Relaxed structures from a DFT study of an O vacancy near the interface of HfO2 on GaN(0001)

They can include metastable forms and reference structures, such as a clean host or a free molecule. Learned potentials proposed many of the starting structures, and made any amorphous part.

A periodic cell (Ga75H4Hf36N75O72), relaxed in r2SCAN:
262
Lattice="11.4785 0 0 -0.4415 11.47 0 0.3635 -0.1144 23.3649" pbc="T T T"
N 6.707 0.395 0.09
N 8.953 2.578 0.116
N 5.765 3.324 0.098
N 2.565 3.952 0.095
N 4.899 6.341 0.083
N 1.82 6.996 0.137
N 10.238 7.853 0.107
N 0.993 10.22 0.109
N 0.563 1.573 0.222
N 10.978 4.706 0.175
N 6.986 8.604 0.182
N 4.155 9.312 0.165
N 8.009 5.603 0.264
N 9.321 10.908 0.324
N 3.668 0.948 0.391
Ga 4.37 4.534 0.713
Ga 0.544 8.407 0.713
Ga 8.798 9.063 0.715
Ga 8.471 0.82 0.793
Ga 7.525 3.763 0.791
Ga 1.261 5.226 0.81
Ga 9.828 6.09 0.837
Ga 5.826 10.046 0.815
Ga 2.798 10.565 0.764
Ga 5.388 1.591 0.903
Ga 2.242 2.178 0.902
Ga 10.745 2.887 0.861
Ga 6.627 6.837 0.932
Ga 3.562 7.581 0.863
Ga -0.342 11.369 0.982
N 4.441 4.569 2.717
N 0.508 8.385 2.707
N 8.873 9.135 2.717
N 8.461 0.76 2.758
N 5.377 1.534 2.828
N 2.268 2.253 2.841
N 10.671 3.001 2.816
N 7.568 3.812 2.76
N 1.355 5.308 2.768
N 9.771 6.099 2.787
N 6.66 6.851 2.838
N 3.577 7.613 2.795
N 5.818 9.971 2.78
N 2.727 10.658 2.758
N -0.381 11.406 2.884
Ga 6.708 0.265 3.437
Ga 3.607 0.973 3.417
Ga 8.891 2.534 3.421
Ga 5.792 3.333 3.405
Ga 2.697 4.054 3.41
Ga 11.079 4.803 3.425
Ga 8.013 5.586 3.433
Ga 4.885 6.329 3.424
Ga 1.797 7.1 3.391
Ga 10.213 7.896 3.382
Ga 7.122 8.664 3.404
Ga 4.056 9.412 3.399
Ga 0.977 10.136 3.424
Ga 9.302 10.912 3.415
Ga 0.502 1.74 3.469
N 6.7 0.261 5.382
N 3.605 1.006 5.37
N 0.492 1.773 5.408
N 8.888 2.548 5.381
N 5.806 3.329 5.359
N 2.707 4.077 5.369
N 11.084 4.834 5.387
N 8.007 5.609 5.382
N 4.91 6.367 5.372
N 1.813 7.123 5.354
N 10.208 7.904 5.352
N 7.127 8.667 5.361
N 4.048 9.419 5.357
N 0.951 10.175 5.377
N 9.317 10.949 5.37
Ga 11.529 -0.021 6.002
Ga 8.46 0.766 6.032
Ga 5.374 1.538 5.991
Ga 2.269 2.282 5.986
Ga 10.648 3.053 6.038
Ga 7.571 3.828 6.017
Ga 4.477 4.587 5.999
Ga 1.374 5.345 6.005
Ga 9.769 6.127 6.018
Ga 6.679 6.892 6.007
Ga 3.58 7.644 5.991
Ga 0.492 8.396 6.003
Ga 8.886 9.174 6.021
Ga 5.81 9.944 6.002
Ga 2.721 10.69 5.992
N 5.386 1.555 7.942
N 2.265 2.296 7.931
N 4.492 4.602 7.944
N 5.811 9.966 7.95
N 2.716 10.71 7.937
N 11.528 0.006 7.956
N 8.467 0.785 7.987
N 10.652 3.068 8.007
N 7.582 3.85 7.97
N 1.376 5.355 7.972
N 9.762 6.144 7.983
N 6.679 6.92 7.966
N 3.578 7.661 7.951
N 0.487 8.411 7.955
N 8.887 9.205 7.977
Ga 3.613 1.035 8.532
Ga 2.729 4.072 8.539
Ga 6.699 0.272 8.604
Ga 0.512 1.777 8.598
Ga 8.875 2.567 8.642
Ga 5.822 3.337 8.593
Ga 11.076 4.866 8.615
Ga 7.988 5.64 8.623
Ga 4.913 6.394 8.577
Ga 1.813 7.15 8.588
Ga 10.197 7.935 8.629
Ga 7.126 8.709 8.635
Ga 4.054 9.45 8.574
Ga 0.939 10.205 8.553
Ga 9.338 10.978 8.656
N 3.631 1.05 10.458
N 5.839 3.367 10.545
N 2.761 4.061 10.481
N 4.894 6.409 10.527
N 4.058 9.471 10.522
N 0.943 10.214 10.486
N 6.714 0.304 10.551
N 0.535 1.784 10.572
N 8.867 2.594 10.621
N 11.069 4.881 10.606
N 7.961 5.676 10.581
N 1.796 7.142 10.568
N 10.194 7.968 10.581
N 7.117 8.759 10.585
N 9.351 11.012 10.62
Ga 2.712 10.744 11.048
Ga 5.385 1.577 11.134
Ga 2.327 2.286 11.106
Ga 10.667 3.064 11.137
Ga 4.505 4.619 11.123
Ga 1.417 5.297 11.055
Ga 3.585 7.699 11.115
Ga 0.48 8.476 11.142
Ga 11.575 -0.021 11.239
Ga 9.722 6.199 11.218
Ga 6.646 6.996 11.188
Ga 8.451 0.79 11.252
Ga 7.564 3.901 11.256
Ga 8.874 9.231 11.346
Ga 5.79 10.037 11.254
O 2.551 10.958 12.846
O 5.263 1.585 12.933
O 1.797 5.125 12.886
H 8.83 9.33 12.899
O 2.39 2.335 13.018
O 10.664 2.805 12.981
O 4.608 4.551 13.028
O 9.427 6.409 13.004
O 6.274 7.139 13.001
O 3.417 7.849 12.959
O 0.68 8.569 13.024
O 5.645 10.228 13.107
O -0.109 11.377 13.109
O 8.371 0.846 13.156
O 7.586 4.049 13.177
Hf 1.656 6.963 13.797
Hf 4.004 0.739 14.114
Hf 0.535 1.65 14.069
Hf 8.91 2.726 14.125
Hf 3.031 3.971 14.143
Hf 6.175 5.436 14.157
Hf 4.953 8.51 14.239
Hf 1.412 10.041 14.397
Hf 7.058 11.232 14.66
O 0.04 6.299 14.875
Hf 9.496 6.335 14.896
O 4.748 6.614 14.963
O 6.801 9.12 14.953
O 3.458 10.253 15.001
O 2.041 0.607 15.111
O 1.351 3.172 15.277
O 2.45 5.598 15.325
O 2.026 8.162 15.316
O 10.423 1.646 15.376
O 3.938 2.498 15.407
O 5.611 0.477 15.5
O 9.805 4.404 15.482
O 7.549 6.232 15.571
O 7.768 1.62 15.653
O 6.043 4.108 15.707
O 0.036 9.911 15.888
O 8.662 10.659 15.859
Hf 0.593 4.837 16.234
O 9.621 7.915 16.29
O 4.532 8.568 16.391
Hf 10.807 0.002 16.699
Hf 5.935 2.268 16.652
Hf 3.341 7.052 16.684
Hf 7.77 8.818 16.651
Hf 9.258 2.77 16.892
Hf 4.354 10.552 16.912
Hf 2.524 2.182 17.015
O 6.376 10.273 17.189
O 4.696 5.622 17.251
O 2.219 4.238 17.447
Hf 6.736 5.355 17.402
Hf 11.388 8.422 17.385
O 0.775 1.336 17.473
O 7.473 3.371 17.586
O 0.266 6.337 17.568
O 3.443 0.449 17.705
O 10.994 3.814 17.679
O 1.886 8.688 17.826
O 6.914 7.43 17.911
O 4.385 2.821 18.046
O 9.859 1.167 18.168
O 5.932 0.818 18.269
O 10.715 10.12 18.291
O 8.594 5.713 18.572
O 8.237 9.526 18.677
Hf 3.733 4.731 18.779
O 3.139 6.716 18.818
O 4.428 9.805 18.84
Hf 10.481 5.462 19.036
Hf 11.469 2.22 19.207
O 5.872 4.847 19.241
O 10.324 7.597 19.209
Hf 6.388 10.544 19.227
O 2.179 2.546 19.355
Hf 4.242 1.124 19.603
Hf 2.848 8.8 19.565
Hf 8.009 7.54 19.653
O 10.008 3.572 19.805
Hf 9.626 10.507 19.963
O 2.324 10.605 20.301
O 8.306 0.166 20.447
O 11.423 0.573 20.366
O 6.46 8.855 20.396
O 1.437 5.05 20.543
O 5.676 0.052 20.737
O 5.49 2.495 20.662
O 1.329 7.803 20.783
O 3.905 4.704 20.943
O 3.995 7.789 21.048
O 9.012 8.759 21.027
Hf 6.118 4.409 21.128
O 10.104 5.834 21.104
O 6.969 6.424 21.133
O 11.16 9.842 21.232
O 0.239 2.868 21.343
O 7.874 3.38 21.314
Hf 10.813 7.845 21.321
O 2.96 1.397 21.386
Hf 2.167 3.28 21.401
Hf 7.026 1.348 21.518
Hf 2.6 6.4 21.455
Hf 1.051 11.331 21.598
Hf 9.971 3.845 21.783
Hf 5.788 7.964 22.006
H 8.259 5.725 22.638
H 3.99 0.938 22.737
H 9.787 10.811 22.678

A periodic cell (Ga75H4Hf36N75O72, charge +2), relaxed in HSE06:
262
Lattice="11.4785 0 0 -0.4415 11.47 0 0.3635 -0.1144 23.3649" pbc="T T T"
N 6.69 0.402 0.089
N 8.932 2.58 0.083
N 5.755 3.327 0.077
N 2.549 3.951 0.111
N 10.966 4.696 0.148
N 4.882 6.345 0.086
N 1.796 6.993 0.109
N 10.21 7.854 0.1
N 0.969 10.227 0.102
N 0.547 1.562 0.188
N 6.961 8.608 0.203
N 4.136 9.309 0.206
N 7.992 5.606 0.274
N 9.306 10.905 0.334
N 3.651 0.945 0.389
Ga 4.356 4.529 0.729
Ga 0.527 8.405 0.707
Ga 8.776 9.066 0.745
Ga 8.457 0.821 0.792
Ga 10.724 2.888 0.843
Ga 7.519 3.763 0.793
Ga 1.245 5.236 0.812
Ga 9.817 6.078 0.833
Ga 5.818 10.059 0.847
Ga 2.771 10.568 0.782
Ga 5.371 1.59 0.908
Ga 2.227 2.171 0.907
Ga 3.513 7.561 0.887
Ga 6.622 6.836 0.951
Ga -0.362 11.363 0.998
N 4.442 4.56 2.718
N 0.506 8.379 2.703
N 8.871 9.126 2.733
N 8.462 0.753 2.756
N 5.374 1.528 2.828
N 2.263 2.245 2.839
N 10.673 2.992 2.799
N 7.569 3.802 2.758
N 1.354 5.305 2.766
N 9.774 6.089 2.782
N 6.658 6.843 2.85
N 3.57 7.601 2.806
N 5.817 9.965 2.797
N 2.721 10.65 2.766
N -0.38 11.403 2.89
Ga 6.71 0.26 3.441
Ga 3.604 0.966 3.422
Ga 8.897 2.525 3.42
Ga 5.795 3.325 3.41
Ga 2.695 4.047 3.412
Ga 11.081 4.793 3.423
Ga 8.017 5.577 3.435
Ga 4.884 6.32 3.434
Ga 1.79 7.093 3.404
Ga 10.217 7.884 3.387
Ga 7.121 8.654 3.42
Ga 4.052 9.402 3.406
Ga 0.974 10.127 3.434
Ga 9.303 10.906 3.422
Ga 0.501 1.736 3.476
N 6.717 0.242 5.383
N 3.617 0.993 5.372
N 0.509 1.764 5.414
N 8.912 2.533 5.381
N 5.82 3.314 5.362
N 2.72 4.066 5.372
N 11.101 4.822 5.386
N 8.025 5.595 5.385
N 4.921 6.353 5.38
N 1.823 7.115 5.364
N 10.225 7.889 5.358
N 7.142 8.65 5.376
N 4.059 9.404 5.363
N 0.963 10.162 5.387
N 9.336 10.933 5.375
Ga 11.547 -0.029 6.008
Ga 8.479 0.748 6.024
Ga 5.391 1.518 5.982
Ga 2.288 2.271 5.989
Ga 10.671 3.046 6.042
Ga 7.591 3.81 6.006
Ga 4.492 4.572 6.003
Ga 1.39 5.335 6.009
Ga 9.79 6.112 6.018
Ga 6.692 6.871 6.009
Ga 3.593 7.63 5.997
Ga 0.504 8.384 6.017
Ga 8.905 9.158 6.023
Ga 5.822 9.926 6.003
Ga 2.736 10.677 5.995
N 5.422 1.518 7.931
N 2.305 2.284 7.939
N 2.747 10.694 7.944
N 11.561 0.003 7.969
N 8.5 0.755 7.98
N 10.696 3.065 8.021
N 7.62 3.818 7.961
N 4.524 4.58 7.953
N 1.407 5.351 7.981
N 9.797 6.127 7.99
N 6.703 6.884 7.976
N 3.603 7.641 7.963
N 0.511 8.399 7.978
N 8.919 9.183 7.985
N 5.833 9.933 7.957
Ga 3.653 1.018 8.528
Ga 2.755 4.066 8.538
Ga 6.735 0.238 8.59
Ga 0.558 1.774 8.603
Ga 8.921 2.533 8.609
Ga 5.856 3.296 8.559
Ga 11.119 4.867 8.631
Ga 8.028 5.607 8.6
Ga 4.931 6.373 8.588
Ga 1.843 7.14 8.6
Ga 10.221 7.912 8.643
Ga 7.156 8.675 8.616
Ga 4.073 9.425 8.579
Ga 0.972 10.198 8.552
Ga 9.373 10.957 8.648
N 6.774 0.232 10.548
N 3.695 1.037 10.459
N 5.894 3.293 10.507
N 2.799 4.071 10.483
N 4.074 9.441 10.543
N 0.987 10.219 10.49
N 0.606 1.803 10.6
N 8.94 2.535 10.591
N 11.137 4.899 10.648
N 8.016 5.612 10.566
N 4.911 6.383 10.563
N 1.831 7.149 10.596
N 10.22 7.94 10.615
N 7.156 8.694 10.573
N 9.406 10.986 10.626
Ga 5.454 1.515 11.139
Ga 2.426 2.299 11.109
Ga 10.715 3.077 11.104
Ga 4.565 4.554 11.09
Ga 1.496 5.313 11.111
Ga 6.698 6.921 11.131
Ga 0.509 8.484 11.125
Ga 2.753 10.746 11.061
Ga 11.627 -0.005 11.215
Ga 8.499 0.749 11.23
Ga 7.623 3.819 11.16
Ga 3.599 7.686 11.175
Ga 5.822 9.959 11.205
Ga 9.748 6.173 11.262
Ga 8.899 9.21 11.332
O 5.485 1.285 12.942
O 4.816 4.238 12.936
H 8.776 9.371 12.898
O 2.607 11.033 12.861
O 2.618 2.423 13.014
O 10.69 2.92 12.971
O 2.055 5.295 12.955
O 6.416 6.926 12.984
O 0.686 8.656 13.012
O 0.447 0.047 13.081
O 7.719 3.81 13.097
O 9.334 6.348 13.055
O 3.416 7.912 13.076
O 5.752 9.917 13.093
O 8.402 0.803 13.198
Hf 0.759 1.876 13.898
Hf 1.573 7.08 13.891
Hf 6.381 5.135 14.049
Hf 4.024 0.852 14.12
Hf 9.023 2.591 14.155
Hf 5.158 8.06 14.173
Hf 3.317 4.336 14.285
Hf 1.339 10.241 14.337
Hf 6.942 10.989 14.458
O 4.661 6.078 14.614
O 11.463 6.103 14.759
Hf 9.441 6.266 14.939
O 6.851 8.973 15.015
O 1.988 0.821 15.121
O 10.617 1.63 15.194
O 1.511 3.383 15.165
O 3.232 10.508 15.169
O 4.05 2.535 15.432
O 5.796 0.416 15.479
O 9.589 4.229 15.475
O 2.398 5.9 15.478
O 7.469 6.202 15.5
O 1.541 8.317 15.489
O 7.991 2.064 15.836
O 6.095 4.095 15.76
O -0.108 10.216 15.768
O 8.512 10.759 15.866
O 4.363 8.44 16.129
O 9.675 7.955 16.165
Hf 0.692 4.882 16.262
Hf 10.686 0.211 16.637
Hf 5.971 2.239 16.696
Hf 7.862 8.907 16.726
Hf 3.086 7.193 16.938
Hf 4.307 10.514 16.891
Hf 2.551 2.184 16.96
Hf -0.008 8.621 17.076
O 6.26 10.066 17.246
Hf 9.097 3.217 17.337
O 4.626 5.827 17.263
O 2.316 4.276 17.395
Hf 6.657 5.388 17.381
O 0.782 1.368 17.468
O 0.308 6.498 17.519
O 3.465 0.497 17.693
O 11.152 3.884 17.689
O 7.2 3.375 17.882
O 8.868 5.284 17.943
O 1.909 8.778 17.903
O 7.163 7.347 17.958
O 9.815 1.436 18.089
O 4.406 2.851 18.053
O 5.91 0.764 18.232
O 10.587 10.152 18.156
O 8.157 9.624 18.744
Hf 3.768 4.752 18.792
O 4.355 9.757 18.82
Hf 10.541 5.558 18.995
O 3.035 6.718 18.992
Hf 11.55 2.291 19.192
Hf 6.31 10.576 19.25
O 2.218 2.612 19.349
O 5.819 5.006 19.283
O 10.009 7.519 19.267
Hf 4.204 1.215 19.612
O 9.967 3.589 19.689
Hf 2.779 8.925 19.707
Hf 7.895 7.705 19.817
Hf 9.616 10.562 19.945
O 11.409 0.609 20.283
O 2.312 10.727 20.345
O 8.277 0.231 20.43
O 1.347 5.052 20.526
O 6.379 8.915 20.481
O 5.481 2.559 20.64
O 5.629 0.118 20.729
O 1.214 7.822 20.774
O 3.842 4.723 20.953
O 10.075 5.811 21.086
O 3.907 7.882 21.124
O 8.976 8.903 21.102
Hf 6.094 4.451 21.17
O 6.953 6.466 21.175
O 11.159 9.883 21.174
O 11.687 2.87 21.288
O 7.855 3.433 21.291
Hf 10.727 7.879 21.336
O 2.924 1.466 21.397
Hf 2.147 3.328 21.447
Hf 2.525 6.423 21.379
Hf 7.004 1.39 21.528
Hf 1.428 -0.056 21.641
Hf 9.953 3.844 21.729
Hf 5.695 7.991 22.117
H 8.247 5.726 22.65
H 3.976 0.933 22.739
H 9.759 10.775 22.69

A periodic cell (Ga75H4Hf36N75O72, charge +1, net moment 1 μB), relaxed in HSE06:
262
Lattice="11.4785 0 0 -0.4415 11.47 0 0.3635 -0.1144 23.3649" pbc="T T T"
N 6.709 0.414 0.091
N 8.96 2.595 0.132
N 5.764 3.357 0.102
N 2.563 3.988 0.1
N 4.888 6.372 0.109
N 10.24 7.868 0.12
N 0.991 10.239 0.119
N 0.57 1.599 0.236
N 10.978 4.72 0.187
N 1.818 7.017 0.199
N 6.984 8.618 0.194
N 4.151 9.326 0.172
N 8.008 5.62 0.277
N 9.325 10.925 0.334
N 3.666 0.972 0.393
Ga 4.372 4.56 0.731
Ga 0.539 8.429 0.743
Ga 8.799 9.08 0.728
Ga 8.473 0.836 0.805
Ga 7.527 3.78 0.802
Ga 1.253 5.24 0.848
Ga 5.824 10.061 0.826
Ga 2.798 10.588 0.776
Ga 5.388 1.616 0.9
Ga 2.245 2.2 0.916
Ga 10.748 2.904 0.881
Ga 9.825 6.103 0.851
Ga 3.564 7.61 0.904
Ga 6.63 6.853 0.95
Ga -0.338 11.394 0.99
N 4.439 4.585 2.729
N 0.505 8.403 2.727
N 8.871 9.149 2.727
N 8.461 0.773 2.765
N 5.377 1.55 2.825
N 10.672 3.015 2.83
N 7.567 3.825 2.768
N 1.353 5.321 2.793
N 9.771 6.112 2.798
N 3.577 7.631 2.824
N 5.816 9.985 2.786
N 2.726 10.673 2.765
N 2.27 2.271 2.85
N 6.659 6.865 2.852
N -0.38 11.422 2.891
Ga 6.706 0.279 3.439
Ga 3.608 0.989 3.421
Ga 8.89 2.546 3.427
Ga 5.791 3.346 3.41
Ga 2.698 4.068 3.427
Ga 11.076 4.815 3.441
Ga 8.012 5.598 3.441
Ga 4.885 6.344 3.438
Ga 1.795 7.116 3.408
Ga 10.211 7.91 3.393
Ga 7.12 8.68 3.411
Ga 4.055 9.431 3.414
Ga 0.976 10.154 3.435
Ga 9.304 10.926 3.42
Ga 0.504 1.754 3.478
N 6.698 0.269 5.384
N 3.603 1.015 5.375
N 0.493 1.782 5.417
N 8.888 2.556 5.387
N 5.803 3.336 5.364
N 2.706 4.086 5.382
N 11.084 4.843 5.399
N 8.006 5.618 5.389
N 4.908 6.377 5.384
N 1.812 7.134 5.367
N 10.208 7.914 5.36
N 7.125 8.678 5.368
N 4.047 9.431 5.369
N 0.951 10.185 5.386
N 9.318 10.957 5.375
Ga 11.529 -0.012 6.006
Ga 8.458 0.772 6.028
Ga 5.372 1.545 5.99
Ga 2.27 2.289 5.992
Ga 10.648 3.061 6.039
Ga 7.569 3.834 6.014
Ga 4.477 4.595 6.003
Ga 1.374 5.356 6.011
Ga 9.77 6.136 6.018
Ga 6.678 6.901 6.008
Ga 3.58 7.655 5.997
Ga 0.491 8.407 6.009
Ga 8.885 9.183 6.022
Ga 5.808 9.953 6.006
Ga 2.72 10.7 5.998
N 5.382 1.554 7.942
N 2.266 2.299 7.94
N 4.491 4.607 7.948
N 2.714 10.713 7.944
N 11.528 0.011 7.961
N 8.463 0.784 7.983
N 10.653 3.074 8.01
N 7.579 3.849 7.969
N 1.377 5.364 7.979
N 9.765 6.149 7.982
N 6.678 6.922 7.968
N 3.578 7.667 7.96
N 0.488 8.418 7.963
N 8.887 9.207 7.978
N 5.806 9.968 7.956
Ga 3.612 1.035 8.533
Ga 2.728 4.079 8.534
Ga 6.696 0.275 8.598
Ga 0.511 1.782 8.594
Ga 8.876 2.563 8.623
Ga 5.816 3.334 8.581
Ga 11.078 4.873 8.609
Ga 7.992 5.641 8.601
Ga 4.91 6.398 8.574
Ga 1.814 7.158 8.589
Ga 10.198 7.938 8.625
Ga 7.125 8.711 8.626
Ga 4.049 9.455 8.581
Ga 0.939 10.211 8.557
Ga 9.336 10.98 8.646
N 6.71 0.3 10.549
N 3.627 1.046 10.462
N 5.83 3.353 10.534
N 2.759 4.066 10.479
N 4.892 6.408 10.532
N 4.049 9.474 10.536
N 0.941 10.219 10.495
N 0.532 1.791 10.578
N 8.869 2.581 10.605
N 11.075 4.886 10.604
N 7.97 5.665 10.561
N 1.799 7.148 10.575
N 10.197 7.964 10.579
N 7.114 8.75 10.58
N 9.348 11.01 10.612
Ga 5.378 1.567 11.14
Ga 2.329 2.292 11.079
Ga 10.66 3.074 11.11
Ga 4.505 4.614 11.109
Ga 1.421 5.306 11.052
Ga 6.658 6.977 11.145
Ga 3.582 7.7 11.127
Ga 0.479 8.478 11.139
Ga 2.705 10.747 11.07
Ga 11.566 -0.019 11.228
Ga 8.447 0.779 11.235
Ga 7.561 3.887 11.191
Ga 9.724 6.197 11.21
Ga 5.789 10.034 11.233
Ga 8.876 9.227 11.328
O 5.252 1.514 12.938
O 1.831 5.153 12.885
H 8.843 9.327 12.886
O 2.537 10.967 12.875
O 2.392 2.354 13.01
O 10.625 2.839 12.969
O 4.627 4.506 13.016
O 9.424 6.386 12.999
O 6.343 7.063 12.987
O 3.457 7.837 12.989
O 0.691 8.571 13.026
O 0.316 -0.054 13.1
O 7.592 3.981 13.118
O 5.686 10.167 13.106
O 8.359 0.837 13.158
Hf 1.656 6.987 13.816
Hf 0.56 1.712 13.997
Hf 3.953 0.773 14.142
Hf 8.889 2.699 14.081
Hf 3.033 4.003 14.139
Hf 6.223 5.319 14.143
Hf 5.157 8.375 14.127
Hf 1.377 10.066 14.416
Hf 7.059 11.206 14.668
O 0.046 6.212 14.864
Hf 9.502 6.307 14.884
O 4.809 6.524 14.935
O 6.932 9.1 14.919
O 1.89 0.654 15.132
O 3.273 10.417 15.146
O 1.349 3.216 15.252
O 2.481 5.617 15.33
O 10.459 1.633 15.352
O 3.91 2.495 15.424
O 9.683 4.329 15.431
O 1.988 8.161 15.353
O 5.637 0.476 15.484
O 7.56 6.167 15.545
O 7.803 1.662 15.64
O 6.081 4.045 15.691
O -0.012 9.911 15.888
O 8.672 10.7 15.892
O 4.577 8.605 16.197
Hf 0.654 4.847 16.28
O 9.624 7.888 16.266
Hf 3.468 7.041 16.585
Hf 10.855 0.01 16.688
Hf 5.934 2.246 16.677
Hf 7.819 8.845 16.67
Hf 9.252 2.777 16.903
Hf 4.343 10.555 16.899
Hf 2.523 2.187 17.051
O 4.755 5.588 17.223
O 6.377 10.259 17.159
Hf 6.773 5.35 17.401
Hf 11.376 8.422 17.408
O 0.779 1.338 17.503
O 2.246 4.249 17.458
O 7.481 3.35 17.61
O 0.233 6.343 17.576
O 3.457 0.478 17.727
O 10.972 3.82 17.656
O 6.947 7.423 17.886
O 1.792 8.793 17.901
O 9.857 1.22 18.118
O 4.393 2.835 18.068
O 5.935 0.794 18.256
O 10.641 10.144 18.267
O 8.586 5.709 18.594
O 3.179 6.762 18.674
O 8.217 9.513 18.702
Hf 3.771 4.777 18.785
O 4.425 9.749 18.79
Hf 10.467 5.473 19.042
Hf 11.486 2.216 19.236
O 5.891 4.862 19.244
O 10.324 7.608 19.219
Hf 6.371 10.512 19.213
O 2.146 2.561 19.356
Hf 4.262 1.128 19.619
Hf 2.838 8.765 19.566
Hf 7.986 7.538 19.677
O 10.031 3.579 19.805
Hf 9.615 10.48 19.984
O 2.366 10.574 20.343
O 8.309 0.143 20.434
O 11.41 0.562 20.363
O 6.444 8.831 20.399
O 1.507 5.052 20.575
O 5.688 0.037 20.713
O 5.519 2.479 20.664
O 1.357 7.755 20.818
O 3.949 4.702 20.944
O 4.002 7.732 21.043
O 9.017 8.739 21.04
Hf 6.14 4.395 21.133
O 10.129 5.829 21.104
O 6.968 6.417 21.161
O 11.178 9.825 21.213
O 0.246 2.869 21.347
O 7.894 3.352 21.319
Hf 10.829 7.833 21.339
O 2.967 1.396 21.366
Hf 2.175 3.283 21.416
Hf 7.046 1.329 21.509
Hf 2.629 6.385 21.556
Hf 1.069 11.309 21.594
Hf 9.985 3.842 21.797
Hf 5.778 7.963 22.036
H 3.977 0.96 22.741
H 8.253 5.744 22.653
H 9.793 10.831 22.691
